Calculated properties

Compound	Symmetry	Case	Functional	Remark	Result
a-SiO₂ (4.1 OH/nm²)	-	reaction O-H* + O-Si(OH)3* → (O)2Si(OH)2* + H2O (condensation; following O-H* + SiCl4 → O-SiCl3* + HCl and then O-SiCl3* + H2O → O-SiCl2(OH)* + HCl and then O-SiCl2(OH)* + H2O → O-SiCl(OH)2* + HCl and then O-SiCl(OH)2* + H2O → O-Si(OH)3* + HCl; the grafted Si is bonded to one O of the surface), simulation cell of area 1.45 nm²	r2SCAN+rVV10	one patch of a glass that a learned potential made	ZPE correction to the activation barrier 0.02 eV; zero-point correction to the reaction energy to the separated products -0.12 eV
Mo(110)/w-Al₀.₆₇Sc₀.₃₃N(0001)/Mo(110) capacitor in short circuit	-	8 cation planes thick, ordered alloy with zigzag chains of the rarer cation, bcc Mo strained to fit the film, abrupt single-domain model, with Pt in place of the metal of the electrode's first plane at its top interface, polarized toward the top interface	PBEsol with a finer k-mesh on r2SCAN+rVV10 geometries	the same calculation in HSE06 missed its lab check; an electrode reconstructed	φBn at the interface where P points from the electrode into the film 0.81 eV; Schottky barrier for electrons ΦBn (P toward the contact) 1.38 eV; hole Schottky barrier height with polarization pointing away from the interface 2.06 eV; hole Schottky barrier height with polarization pointing toward the interface 1.49 eV
bixbyite In₂O₃	-	indium-site zinc, C2-symmetric In site, neutral, 1 unpaired electron, 1e20 defects/cm³, 300 K, relaxation-time approximation	HSE06 (partly with r2SCAN force constants) + T-matrix and Boltzmann transport	the same calculation in r2SCAN missed its lab check; leaves out scattering by the defect's spin or reorientation; the change in the bonds probably reaches beyond the atoms calculated	frequency below which phonons carry 50% of the heat 1.3 THz; phonon MFP at 50% thermal conductivity accumulation 140 nm
zinc-blende InAs	-	arsenic-site bismuth, neutral point defects, number density 1·10²⁰ cm⁻³	r2SCAN + T-matrix and Boltzmann transport	this method missed its lab check; the host's gap nearly or wholly closes in this functional	κ_lat at 300 K with the defects modeled as pure mass disorder 15.3 W/(m·K); κL (300 K, defect IFC perturbation only) 19.4 W/(m·K)
oxidation of the Ge–H bond in the Ge cluster model Ge(GeH₃)₂(OH)-H by H₂O₂ in aqueous solution	-	pathway other than the lowest located, oxidation via two or more elementary steps, 3 additional waters treated explicitly, 1 molar etchant	r2SCAN-D4/SMD//B3LYP-D4	this method missed its lab check; ωB97M-V's barriers for Ge and SiGe are far above those from measured etch rates	maximum Gibbs energy rise from the reactants or any minimum to a later transition state at 25 °C 120.5 kJ mol⁻¹
single P adatom on one-layer MoTe₂	-	-	HSE06//r2SCAN+rVV10	the same calculation in r2SCAN+rVV10 missed its lab check on barriers	hopping diffusion barrier E_hop along the lowest-barrier direction 0.267 eV
bare (11̄02)-oriented α-Al₂O₃ substrate	-	ordered monolayer of the thiol C8H18S (R-SH → RS* + H*, R = octyl, H* on a surface anion), Γ = 4.11 molecules nm⁻², 1/cell	rev-vdW-DF2	this kind of calculation missed its lab check; such changes were mostly too negative	work function shift ΔΦ on coating (vacuum-level step, excluding band bending) 0.23 eV
H-decorated V_O near the interface between SiO₂ and the polar GaN surfaces	-	N-face (0001̄) GaN/a-SiO₂ interface 2, 1.4 Å into the SiO₂	HISS	one site in one model; includes a wider rearrangement of the stack; the passivant doesn't stay bonded at the defect; not checked against measurements	binding energy with respect to free atomic hydrogen for a mid-gap Fermi level in GaN (positive means favourable) 2.02 eV
single-layer α-In₂Se₃-structured AlInTe₃ with atomic planes Te/Al/Te/In/Te from the bottom up	-	centred-middle-anion AbCaB stacking, both metals sixfold, clamped to the polar lattice, referenced to the polar form with its fourfold metal below	r2SCAN+rVV10	not checked against measurements	total energy minus that of the polar structure 331.80 meV per 5-atom cell
bond-breaking step HCOOH* → CHOH* + oxygen adatom on rhodium (211) with a preadsorbed CH₂CHCH₂ density of 2.8 nm⁻²	-	A = 1.07 nm²	harmonic transition-state theory on RPBE//rev-vdW-DF2	the layer rearranges into a higher form than its reference, and a lower one may exist; the barrier may be too high, as the path starts above the reactants' lowest state	log10(k_rev/s⁻¹) at 300 °C, per site at unit coverages 4.5
pristine β-Ga₂O₃(010)	-	surface Ga atom (bonded to 3 O, and to C of the adsorbate; 0.1 Å above the adsorbate-free surface's top heavy atom) beside reacted ZnEt2 (split into C2H5Zn (on Ga and O) and C2H5 (on Ga)), coverage 0.73 × 10¹⁴ cm⁻²	PBEsol ΔSCF on r2SCAN+rVV10 geometries	its lab check passed, but had no case like this; the surface is metastable, as it has a lower form; other products may be lower	Ga 2p3/2 relative binding energy (substrate line set to zero) -0.37 eV
bare Cu(110)	-	ordered monolayer of the phosphonic acid C12H27O3P (R-PO(OH)2 → RPO3H* + ½ H2, R = dodecyl), 4.46 molecules per nm², 2 per cell	rev-vdW-DF2	not checked against measurements; a thicker slab binds a little more weakly	reaction energy per molecule relative to the uncoated surface and gas-phase molecules (negative = favorable) -2.91 eV; energy change per unit area on reaction of the gas with the uncoated surface (negative if energy is released) -13.0 eV/nm²
amorphous InGaZnO4 with 6.9 OH per nm²	-	band of the O-H stretch of OH bonded to two Zn (one mode per cell) at the reacting site before the step O-H* + MoO2Cl2 → O-MoO2Cl* + HCl, 1.2 nm² cell	PBEsol	not checked against measurements; one small patch, and a learned potential made the glass; rough, from few k-points	integrated IR absorption intensity per cell, summed over both in-plane polarisations 89 km/mol
monoclinic HfO₂	-	oxygen-site sulfur paired with the copper interstitial, charge +2, spin 1/2, on the O site with 3 Hf at a mean 2.08 Å, about C1 symmetry, nucleus: Hf with 7 O at 2.06 to 2.21 Å and 1 Cu at 2.61 Å, 2.61 Å from the atom with the most spin	HSE06	-	spin-up minus spin-down electron count in the atom's Voronoi cell -0.005 electrons; d-orbital spin population in the atom's PAW sphere -0.004 electrons
gaseous AsH2(hmds)	-	name: (bis(trimethylsilyl)amino)arsine	ωB97M-V//ωB97X-D3(BJ)	-	As(4p) character of the attached electron's orbital after anion fragmentation 66 %; N(2p) character of the attached electron's orbital after anion fragmentation 23 %; root-mean-square (RMS) radius of the attached electron's orbital in the fragmented anion 2.2 Å
transition state of the gas-phase reaction MoCp2 + SiF(OH)(OSiH3)2 → MoH(OSiF(OSiH3)2)Cp2	-	singlet path; second reactant: a molecular model of a silanol beside a fluoride; surface modeled: silica	ωB97X-D3(BJ)	-	length of the breaking H–O bond 1.20 Å; Mayer bond order (MBO) of the H–O bond being broken 0.43; forming Mo–H bond length 1.81 Å; Mayer bond order of the incipient Mo···H bond 0.43; forming Mo–O bond length 2.24 Å; Mayer bond order of the incipient Mo···O bond 0.25
the gas-phase abstraction SiHCl3 + F → SiCl3 + HF	-	-	ωB97M-V on a saddle from the learned potential OrbMol-v2	not checked against measurements; DFT didn't confirm this saddle	electronic energy of the doublet transition state relative to the separated reactants -2.4 kJ mol⁻¹
elementary step SiCl₂OCH₃(ad) → CH₃O(ad) + SiCl₂(ad) on HfSi(210) terminated by Si atoms (axis order b < c < a)	-	-	optB88-vdW//rev-vdW-DF2	not checked against measurements	surface reaction energy ΔE, each adsorbate in its own cell 0.14 eV
interstitial Y in a-Si:H with 10 at.% H	-	+1 charge state, Fermi level at the middle of the gap, averaged over supercells using the most stable site in each	PBEsol on r2SCAN geometries	not checked against measurements; a learned potential made the glass; the glass settled further in some cells	incorporation energy with respect to bulk Y -1.36 eV; solution energy relative to an isolated Y atom -5.97 eV
aqueous-phase reaction SiH₃-SiH₃ + HF₂⁻ (Si–Si cleavage, Si cluster model)	-	with 1 more explicit water and 1 M etchant, adduct-forming associative path	ωB97M-V/C-PCM//B3LYP-D4	this method missed its lab check; with so few waters the separated reactants lie too high, so the etchant seems too reactive	relative Gibbs energy of the pre-reactive complex (25 °C, separated reactants as zero) 34.3 kJ mol⁻¹; free energy ΔG of the reaction intermediate referenced to infinitely separated reactants (adduct, 25 °C) 59.0 kJ mol⁻¹; Gibbs free energy of TS2 (Si–Si cleavage with 2 H transfers) relative to the separated reactants at 25 °C 94.0 kJ mol⁻¹; Gibbs free energy of the product complex relative to the separated reactants at 25 °C -82.1 kJ mol⁻¹
adsorbed WCl₅ on bare Ti(0001)	-	coverage 0.84 per nm², reacted: split into WCl4 (on Ti) and Cl (on Ti), 1 W-Cl bond opened	rev-vdW-DF2	the same calculation in r2SCAN+rVV10 missed its lab check; the program warned about an electronic state; other products may be lower	reactive adsorption energy relative to the gas-phase molecule (negative = exothermic) -9.76 eV
the aqueous cleavage of the Si-N bond of Si(OSiH3)2(NH2)-NHSiH3 (a cluster model of silicon oxynitride) by water (helped by NH3)	-	3 further explicit waters, etchant at 1 mol/L, associative path	LC-ωPBE-D3(BJ)/SMD//B3LYP-D4	this method missed its lab check	ΔG(TS4) vs. separated reactants (H transfer, 25 °C) 38.1 kJ mol⁻¹; G_rel of the 4th intermediate (adduct, 25 °C, separated reactants as reference) 20.3 kJ mol⁻¹; Gibbs free energy at 25 °C of the fifth transition structure (breaking Si–N bond) referenced to the infinitely separated reactants 26.0 kJ mol⁻¹; Gibbs free energy of the product complex relative to the separated reactants at 25 °C -16.9 kJ mol⁻¹
amorphous In-Zn oxide (In:Zn = 1:2)	-	O atom (bonded to 4 Zn; 3.95 Å from the defect) at interstitial H (charge -1; as a hydroxyl; nearest metals Zn at 2.5 Å, Zn at 2.5 Å, In at 2.7 Å, In at 2.9 Å and Zn at 3.0 Å)	r2SCAN	not checked against measurements; a learned potential made the glass; it may ionize in a larger cell; metals trap two of the electrons, and in HSE06 such forms are almost never as stable as charge +1; includes a lasting rearrangement of the glass; without the cell's charged background, about 0.2 eV higher per unit of positive charge; with the core hole its sign may differ	O 1s BE shift (initial state only) vs. mean O BE of the defect-free film 0.53 eV; defect-induced initial-state shift in the O 1s binding energy of the same atom 0.32 eV
bare W(211)	-	recoil ejection of W from the surface, kick along the outward normal to the W atom, which has 8 W-W bonds to the surface and is outermost, 0.98 nm² cell at 0 K, one trajectory after a recoil of 10.59 eV	r2SCAN molecular dynamics	-	atomic-sphere magnetic moment of the W at t = 195.63 fs 4.49 Bohr magnetons; atomic-sphere magnetic moment of the W at t = 249.63 fs 4.55 Bohr magnetons
amorphous In-Ga oxide (In:Ga = 2:1)	-	Ga atom (with a share of the trapped electrons; neighbours O at 1.85, 1.85 and 1.88 Å; nearest metal In at 2.64 Å; 2.77 Å from the defect) at interstitial H (charge -1; as a hydroxyl; nearest metals In at 2.5 Å, In at 2.7 Å, In at 2.7 Å, In at 2.7 Å and In at 2.8 Å)	HSE06 on r2SCAN geometries	such values missed their lab check; a learned potential made the glass; metals trap two of the electrons, and in HSE06 such forms are almost never as stable as charge +1; includes a lasting rearrangement of the glass	⁷¹Ga quadrupole coupling C_Q (eQV_zz/h) 8.5 MHz; asymmetry parameter η of the electric field gradient tensor 0.57
Ru(0001) + 1/4 ML O (hcp hollows, 2×2)	-	band of the Ru-O stretch of O bonded to Ru and W (one mode per cell) at the reacting site after the step WF6 → WF5* + F*, simulation cell of 1.0 nm²	r2SCAN+rVV10	such values missed their lab check in r2SCAN+rVV10; the product may have lower forms	harmonic frequency 393 cm⁻¹
clean C54-TiSi₂(001)	-	surface Si atom (bonded to 3 Ti, and to O of the adsorbate; 0.1 Å above the adsorbate-free surface's top heavy atom) beside reacted MoOCl4 (split into Cl2Mo (on Si and Ti), O (on Si and Ti) and 2 × Cl (on Ti)), coverage 0.64 × 10¹⁴ cm⁻²	r2SCAN on r2SCAN+rVV10 geometries	the thin slab distorts; the surface is metastable, as it has a lower form; other products may be lower	net Bader charge of the silicon atom in the ground state 0.43 e; q_Bader(Si) with the core hole (hole charge included) -0.02 e
galena (PbS)	-	lead-site antimony	DD-RSH-CAM + a hydrogenic model with r2SCAN's band mass	spin-orbit coupling matters here, and is left out; this method missed its lab check	trap level Et − Ev (+/0) 0.59 eV; trap depth Ec − Et (+/0) 0.00 eV
ordered Hf₀.₅Zr₀.₅O₂	#7	hafnium-site magnesium paired with the oxygen vacancy, O site, CN = 2 Hf + 1 Zr, ⟨d⟩ = 2.11 Å, M = 1 μB (q = -1) and 0 μB (q = -2), metastable geometry for q = -2	HISS	the host also self-traps holes; such values missed their lab check	vertical photoluminescence energy for hole capture at charge -2 4.44 eV; E_opt (vertical), hole photoionization to the valence band from charge -1 6.42 eV
monoclinic ZrO₂	-	zirconium-site germanium paired with zirconium-site magnesium, defect charge of -2	r2SCAN	such values missed their lab check, which had only other elements	defect-induced change in the 3d binding energy of one zirconium atom 2.8 Å from the center of the defect (initial-state model, relative to the perfect crystal) -0.61 eV
C on Ga's site with added H near the interface of Al2O3 on GaN(0001)	-	in the GaN, 3.3 Å away from interface 1 with Al₂O₃, gallium face (0001)	r2SCAN	one site in one model; the passivant doesn't stay bonded at the defect; the same calculation in HSE06 missed its lab check	thermodynamic charge transition level ε(+2/0) referenced to the GaN valence band maximum 1.62 eV
TiB2	P6/mmm	added Cd atom, having taken the site of one B, which it pushed off	r2SCAN	-	q_Bader(Cd) -0.50 e; Cd site moment, m(Cd) 0 Bohr magnetons; relaxation volume 27.0 Å3; nearest Cd–B separation 2.03 Å; nearest Cd–Ti separation 2.50 Å